At the transition-state theory on rev-vdW-DF2//r²SCAN+rVV10 level, the reaction N-Zr(NMe2)3* + NH3 → N-Zr(NH2)(NMe2)2* + HNMe2 (co-reactant's ligand exchange; following N-H* + Zr(NMe2)4 → N-Zr(NMe2)3* + HNMe2; the grafted Zr is bonded to one NH and one NH2 of the surface) on β-Si3N4 (0001) surface with NH2 and NH densities of 6.0 and 6.0 nm⁻², respectively (1.50 nm² cell) (remark: r2SCAN+rVV10 missed its lab check on barriers) shows a log10 of the rate coefficient in s⁻¹ for crossing the barrier out of the adsorbed state at 300 °C of 4.8 and a log10 of the rate coefficient in s⁻¹ for crossing the barrier out of the adsorbed state at 400 °C of 5.9.
According to r²SCAN, an O atom (bonded to 2 In and 1 Ga; 3.75 Å from the defect) at interstitial H (charge -1; as H on metal; nearest metals In at 2.0 Å, In at 2.1 Å, In at 2.1 Å, In at 2.4 Å and In at 4.0 Å) in amorphous InGaO_x (In/Ga = 3/1) (remark: not checked against measurements; a learned potential made the glass; usually not the lowest form at this charge; without the cell's charged background, about 0.2 eV higher per unit of positive charge; with the core hole its sign may differ) has an initial-state chemical shift of the O 1s binding energy from its mean in the defect-free film of -0.26 eV and an O 1s binding energy shift without final-state effects, relative to the same atom in the absence of the defect of -0.10 eV.
According to r²SCAN ΔSCF on r²SCAN+rVV10 geometries, a surface Ti atom (bonded to 5 N, and to Cl of the adsorbate; level with the adsorbate-free surface's top heavy atom; one of 3 alike) beside intact adsorbed MoOCl4 on clean TiN(100) (coverage 0.86 per nm²) (remark: its lab check passed, but had no case like this; partly dissociated, with a bond stretched by over 18%; may be in another magnetic state; its calibration, in a metal, may not carry over; may include a change of magnetic state) has a Ti 2p3/2 binding energy (referenced to the Fermi level, calibrated to one measured line) of 453.98 eV.
According to r²SCAN, the recoil ejection of H from the surface of surface formed when 1.7 H atoms per nm² are added to clean Si(100) with p(2×2) dimer buckling (kick along the outward normal to the H atom, which has 1 H-Si bond to the surface and is outermost, 1.18 nm² cell at 0 K) has an interatomic distance in the H–Si bond to the surface before momentum transfer of 1.49 Å and a net Bader charge of the kicked hydrogen atom prior to recoil of -0.61 e.
At the HSE06 on r²SCAN geometries level, an In atom (neighbours O at 2.04, 2.07, 2.13 and 2.15 Å; nearest metal Zn at 3.14 Å; 2.51 Å from the defect) at an O vacancy with one H 4.2 Å away (charge 0; as H on metal; the missing O was bonded to 1 In and 2 Ga; the metals nearest to the vacant site are In at 1.9 Å, Zn at 2.0 Å, In at 2.4 Å, In at 2.5 Å and Ga at 3.4 Å) in a-InGaZnO (In:Ga:Zn = 4:1:1) (remark: not checked against measurements; a learned potential made the glass; the structure isn't a minimum in HSE06; this method's Ga and In couplings were 30 to 70% too small in two measured radicals; the isotropic part lacks core polarization; this form is never the stable one in HSE06) shows an a_iso(¹¹⁵In) of -38.0 MHz, an A_min(¹¹⁵In) (hyperfine principal value of smallest magnitude) of -25.5 MHz, an intermediate-magnitude principal value of the ¹¹⁵In hyperfine tensor of -43.0 MHz and a principal value of A(¹¹⁵In) with the largest magnitude of -45.6 MHz.
At the r²SCAN molecular dynamics level, one impact of a neutral 50 eV Ar atom on fluorinated monoclinic HfO2(-111) surface with 18.3 F atoms per nm² (incident at 75° from the normal, on a line that passes 1.62 Å from F 0.6 Å above the top and 1.93 Å from F 1.8 Å above the top, slab at 0 K) (remark: one trajectory, not a mean) shows a maximum recoil energy of any F target atom of 6.75 eV.
At the r²SCAN with HSE06 band edges level, an Au substitutional on In (AuIn) in ordered In0.25Al0.75As in P-43m, no. 215 (an ordered alloy, in the growth that favours it most, with chemical potentials relative to the elements of 0 eV for Au and -0.7 eV for In) (remark: not checked against measurements) shows a formation energy in the -1 charge state with the Fermi level at the valence band maximum of 2.51 eV, a formation energy in the -2 charge state with the Fermi level at the valence band maximum of 3.71 eV and an E_form (E_F at midgap) of 1.43 eV.
According to ωB97X-D3(BJ), the transition state of the gas-phase oxidative addition Rh(EtCp)(CO) + CH4 → RhH(EtCp)(CH3)(CO) (singlet path, step 2 of 2) has a carbon–hydrogen distance for the bond that the reaction cleaves of 1.48 Å, a Mayer bond order for the carbon–hydrogen bond that undergoes cleavage in the reaction of 0.37, a r(Rh–C) for the bond made in the reaction of 2.17 Å, a Mayer bond order of the Rh–C bond formed in the reaction of 0.66, a r(Rh–H) for the bond made in the reaction of 1.57 Å and a Mayer bond order of the Rh–H bond formed in the reaction of 0.62.
According to r²SCAN+rVV10, an N atom (bonded to 2 C and Hf; one of 2 alike) of intact adsorbed Hf(NEtMe)4 on hydroxylated monoclinic ZrO2(-111), with 4.5 bridging OH per nm² (coverage 0.75 per nm²) (remark: at best metastable, as a reacted form is lower; a bond of the surface opens) has a N-C bond length (min) of 1.45 Å, a maximum N–C bond length of 1.46 Å, a N-Hf bond distance of 2.08 Å and a vertical position with respect to the top non-H surface atom prior to adsorption of 3.6 Å.
According to ωB97M-V/SMD//B3LYP-D4, the first transition state in the aqueous cleavage of the Si-O bond of Si-OH at a corner of the cage Si4O6, whose other corners bear H (a cluster model of SiO2) by HF2⁻ (3 further explicit waters, etchant at 1 mol/L, associative path; at this point: Si-F forms) has a Si(central)–O(leaving) Wiberg index of 0.82, an intrinsic atomic orbital partial charge on the central silicon atom of 1.90 e, an IAO charge on the leaving O of -0.88 e and a Si-F Wiberg bond order (forming bond) of 0.18.
According to r²SCAN+rVV10//rev-vdW-DF2, SiHCl3(ads) → SiHCl2(ads) + Cl(ads) on Si-terminated CoSi2(111) at an EtCp precoverage of 3.4 nm⁻² (1.49 nm² cell) (remark: the same calculation in rev-vdW-DF2 missed its lab check on clean surfaces' barriers; the layer rearranges into a lower form than its reference; the layer has a lower arrangement that the search missed; the barrier may be too high, as the path starts above the reactants' lowest state; the barrier may be too low, as DFT didn't follow the whole path) has a reverse barrier height, E_b,rev, from products at infinite separation on the surface of 2.24 eV.
At the GGA-PBEsol level, the band of the wag of SH2 bonded to Zn (the 3rd highest in wavenumber of 3 such; one mode per cell) at the reacting site after the step S-H* + MoO2Cl2 → S-MoO2Cl* + HCl on zinc-blende ZnS(110), with one H2S for each top Zn, a third of them split into SH and H (1.2 nm² cell) (remark: not checked against measurements; the product may have lower forms) shows an IR band intensity per simulation cell (electric field along the surface normal) of 0.9 km/mol.
At the LAK on r²SCAN+rVV10 geometries level, 2H-WS2 (P63/mmc) containing 2.3×10²¹ cm⁻³ substitutional Cl_S defects (6.25% of S sites) (bulk layered crystal, periodic array of neutral dopants, at the undoped r2SCAN+rVV10 lattice, site symmetry 3m, no spin-orbit coupling) (remark: not checked against measurements; another form is close in energy, and other methods may prefer it; its carriers are neither clearly free nor bound) shows a magnetic moment per impurity atom of 0.50 Bohr magnetons, a Cl magnetic moment of 0.03 Bohr magnetons and a magnetization on the sites adjacent to Cl of 0.48 Bohr magnetons.
At the r²SCAN level, an O atom (bonded to 3 In and 1 Zn at 1.95 to 2.18 Å) in amorphous InZnO_x (In/Zn = 1/1) (defect-free, quenched sample 7) (remark: such values missed their lab check; a learned potential made the glass; the sign means little, as η is near 1) shows a ¹⁷O quadrupolar coupling constant C_Q of -1.61 MHz and an EFG asymmetry parameter η of 0.95.
According to rev-vdW-DF2, cyclo[CCHCHCHCH] adsorbed on Al-terminated RuAl(100) precovered with 3.7 I per nm² (1.07 nm² cell) (remark: this method missed its lab check on clean surfaces) has a formation energy referenced to gas-phase CH4 and H2 of 5.60 eV and an E_ads − E_ads(clean surface), positive if weaker of 0.28 eV.
According to HSE06-D3(BJ)//r²SCAN+rVV10, the reaction Hf* + 4 F* + 4 H2O(g) → Hf vacancy + Hf(OH)4(g) + 4 HF(g) at a top Hf atom (originally bonded to 6 F; already out on the surface, 6.3 Å from its lattice site) on fluorinated m-HfO2(-111) with 18.3 F/nm² (in a rebuilt form of the surface, 1.31 nm² cell) (remark: r2SCAN+rVV10 missed its lab check on which materials etch; the surface has many rebuilt forms, and lower ones may exist; the surface is metastable, as it has a lower form) has an overall reaction energy, normalised to the number of atoms removed of 4.58 eV.
According to HSE, Cr on Al's site in wurtzite AlN in P63mc (charge +2, spin 1/2, about Cs symmetry, nucleus: Al with 4 N at 1.86 to 1.99 Å, 3.11 Å from the atom with the most spin, mean of 4 alike) (remark: the isotropic part lacks core polarization) has an a_iso(²⁷Al) of 12.8 MHz and a b(²⁷Al) = (A_∥ − A_iso)/2 of 1.40 MHz.
According to harmonic transition-state theory on rev-vdW-DF2, the reaction Ni(CH2CHCH2)(Cp)* → Ni(cyclo[CCHCHCHCH])(CH2CHCH2)* + H* on Ni-terminated δ-Ni2Si(100) (axes b < a < c) precovered with 1.9 CH2CHCH2 per nm² (1.05 nm² cell) (remark: this method missed its lab check on clean surfaces' barriers; the barrier may be too high, as the path starts above the reactants' lowest state; may be too fast, as any rise to the separated fragments isn't counted) has a base-10 logarithm of the reaction probability per incident gas molecule at 300 °C, if not blocked by the layer of 0.0.
According to r²SCAN, polar orthorhombic (Pca21) Hf0.75Zr0.25O2 with Ga on 12.5% of the cation sites and compensating vacancies on 3.12% of the O sites (stress-free, one quasi-random Hf21Zr7Ga4O62 cell) (remark: the polar phase is strongly distorted) has a tr(ε^S)/3 (static, relative) of 23.5, an ε_11^S (static, a = long axis) of 19.4, a static relative permittivity ε_r along the b axis at constant strain of 24.7 and a κ along the polar axis c (static, fixed strain) of 26.5.
At the r²SCAN+rVV10//rev-vdW-DF2 level, Ti(CH3)2Cp2 adsorbed on Si/Ti-terminated C54-TiSi2(131) (axes a < b < c) (remark: the same calculation in rev-vdW-DF2 missed its lab check) shows a chemisorption or physisorption energy (negative if bound) of -1.99 eV and an energy of formation from Ti(s), CH4(g) and H2(g) of 10.74 eV.
According to r²SCAN+rVV10, the ligand transfer F* + AlCl2(CH3) → Cl* + AlFCl(CH3), which hands Cl to a top Al atom (originally bonded to 2 O and 2 F) on amorphous Al2O3 with 7.2 F per nm² (1.11 nm² cell) (remark: one patch of a glass that a learned potential made; the surface is metastable, as it has a lower form) has a bond distance of the new Cl–Al bond in the final state of 2.08 Å.
At the rev-vdW-DF2 on r²SCAN+rVV10 geometries level, one B atom on free-standing monolayer h-BN with a six-atom hole (one ring) (where it lands) shows a net spin magnetisation of 1 Bohr magnetons.
At the ωB97X-D3(BJ) level, the gas-phase ligand exchange Rh(acac)(cod) + SiH2Cl2 → RhH(cod) + SiHCl2OC(CH3)(CHC(CH3)(O)) (acac: acetylacetonate, cod: 1,5-cyclooctadiene) shows a bond length r(Rh–O) (reactant 1, reacting bond) of 2.05 Å, a Rh–O Mayer bond order in the first reactant (reacting bond) of 0.70, a Hirshfeld charge of Rh in the first reactant of 0.34 e, a second reactant's reacting Si–H bond length of 1.47 Å, a Mayer bond order of the reacting Si-H bond in the second reactant of 0.94 and a charge on the silicon centre in the second reactant by Hirshfeld partitioning of 0.35 e.
At the r²SCAN on HSE06 geometries level, a Ta substitutional on Ga (TaGa) in monoclinic Ga2O3 (charge +1, spin 1/2, on the Ga site with 6 O at a mean 2.00 Å, about Cs symmetry, nucleus: O with 3 Ga at 1.89 to 2.08 Å and 1 Ta at 2.14 Å, 2.14 Å from the atom with the most spin, mean of 2 alike) (remark: sensitive to the k-mesh; in a test radical the isotropic part was over 25% off the all-electron value) shows an a_iso(¹⁷O) of -12.8 MHz and a uniaxial hyperfine constant b of the oxygen-17 nucleus (A∥ = a + 2b) of -2.04 MHz.
According to r²SCAN+rVV10, the reaction Ti* + 4 iPrOH(g) → Ti vacancy holding 4 H + Ti(OiPr)4(g) at a top Ti atom (originally bonded to 5 O) on bare rutile TiO2(110) (1.15 nm² cell) (remark: this method missed its lab check on which materials etch; sensitive to the slab's thickness) has an overall reaction energy, normalised to the number of atoms removed of -1.12 eV.
At the r²SCAN level, a Ga atom (bonded to 6 O; to 4 O without the defect; 3.02 Å from the defect) at an O vacancy holding two H (charge +2; as one H on metal and a hydroxyl; the missing O was bonded to 2 In and 1 Ga; nearest metals Ga at 1.9 Å, In at 2.3 Å, In at 2.4 Å, In at 3.4 Å and Ga at 3.5 Å) in amorphous In-Ga oxide (In:Ga = 1:2) (remark: such values missed their lab check; a learned potential made the glass; includes a lasting rearrangement of the glass; the sign means little, as η is near 1) shows a ⁷¹Ga quadrupolar coupling constant C_Q of -11.0 MHz and an EFG asymmetry parameter η of 0.94.
At the HSE06 ΔSCF on r²SCAN+rVV10 geometries level, a surface Y atom (bonded to 5 O, and to O of the adsorbate; 1.5 Å below the adsorbate-free surface's top heavy atom) beside reacted acetylacetone (enol) (split into C5H7O2 (on Y) and H (on O)) on hydroxylated cubic bixbyite Y2O3(111) (3.1 bridging OH/nm²) (coverage 0.52 per nm²) (remark: its lab check passed, but had no case like this; other products may be lower; less sure for a transition metal in a compound) shows an Y 3d5/2 core-level shift with respect to the substrate line of 0.42 eV.
According to optB88-vdW//rev-vdW-DF2, the step SiH2I2* → SiH2I* + I* on I-precovered NiSi(111) (Ni/Si termination, 5.2 I nm⁻²) (1.16 nm² cell) (remark: the same calculation in rev-vdW-DF2 missed its lab check on clean surfaces' barriers; the layer rearranges into a higher form than its reference, and a lower one may exist; an adsorbed state may be short-lived; the surface itself rearranges) has a reverse barrier height, E_b,rev, from products at infinite separation on the surface of 1.22 eV.
According to PBEsol + Landauer transport, substitutional Ru on the Mo site at the (112)[1-10] symmetric tilt grain boundary of C11b MoSi2 (1.22 solute atoms per nm²) (remark: the same calculation in r2SCAN missed its lab check on pure metals' clean boundaries; the functionals differ widely on the added resistance; may not be converged; sensitive to the cell, as the crystal has few channels) has a solute-induced increase in specific grain boundary resistance of 1.3 fΩ m², a resistance-area product of 15.0 fΩ m², a ⟨R⟩, average electron reflection probability of 68.4 % and an areal Landauer conductance of 0.04557 ×10¹⁵ S/m².
At the G0W0@ωB97X-D3(BJ)//ωB97X-D3(BJ) level, gaseous NSi2H6 (name: disilylaminyl radical) (remark: not checked against measurements) shows an IE of occupied level 7, numbered from the top with degenerate levels merged of 13.5 eV, an IE of occupied level 8, numbered from the top with degenerate levels merged of 13.5 eV, an IE of occupied level 9, numbered from the top with degenerate levels merged of 13.7 eV, an IE of occupied level 10, numbered from the top with degenerate levels merged of 13.9 eV, an IE of occupied level 11, numbered from the top with degenerate levels merged of 14.2 eV and an IE of occupied level 12, numbered from the top with degenerate levels merged of 17.1 eV.
At the HSE level, the Si-O pair (SiGa–OP) in zinc-blende GaP in F-43m, no. 216 (charge +1, spin 1/2, about Cs symmetry, nucleus: Ga with 4 P at 2.36 to 2.38 Å, 3.8 Å from the atom with the most spin, mean of 2 alike) (remark: this charge is never the stable one; the isotropic part lacks core polarization) shows a smallest-magnitude principal value of the ⁶⁹Ga hyperfine tensor of 48.3 MHz, a ⁶⁹Ga A-tensor eigenvalue of intermediate magnitude of 49.3 MHz and a largest-magnitude principal value of the ⁶⁹Ga hyperfine tensor of 57.7 MHz.
According to PBEsol on HSE06 geometries, a Cu substitutional on Hf (CuHf) in zircon-type HfSiO4 (charge 0, spin 3/2, about Cs symmetry, nucleus: Si with 4 O at 1.57 to 1.67 Å, 3.49 Å from the atom with the most spin) (remark: a lower, rearranged state exists; the ground state is unsure) has a Voronoi atomic spin population ρ of -0.011 electrons.